Formula; Case; Functional; Remark; r_min at 1000 eV [Å]; r_min at 3000 eV [Å]
pair of neutral Be and I atoms in vacuum; lowest electronic state found, head-on collision, by centre-of-mass energy; scalar-relativistic PBE0; not checked against measurements; 0.3782; 0.2351
pair of neutral Na and S atoms in vacuum; lowest electronic state found, head-on collision, by centre-of-mass energy; scalar-relativistic ωB97M-V; not checked against measurements; 0.3728; 0.2286